DFT results

With r2SCAN, we obtain for Ag1 Ba1 O2 (Ama2, orthorhombic) a volume of 17.5 Å3/atom.
Calculations on B1 Na1 O7 P2 (Cmce, orthorhombic) with r²SCAN+rVV10 yield a volume of 14.1 Å3/atom.
With r2SCAN, we obtain for Li2 Mg1 S4 Si1 (Pnma, orthorhombic) a volume of 22.6 Å3/atom.
With r²SCAN+rVV10, we obtain for KP2 (P21/m) (no spin) a volume of 29.9 Å3/atom.
Calculations on Hg2AsP2Br (C2/c) with r²SCAN+rVV10 yield a volume of 23.7 Å3/atom.
With r2SCAN, we obtain for In3GaN4 (P-43m) a volume of 14.4 Å3/atom.
Calculations on H2 Li1 Pt1 (R-3m, rhombohedral) with PBEsol yield a volume of 8.4 Å3/atom.
With r²SCAN+rVV10, we obtain for Pb2SbCl (P-6m2) a volume of 31.9 Å3/atom.